Calculated properties

TiVGe2 in Pmm2 by WC → ΔE_f -0.3 eV per atom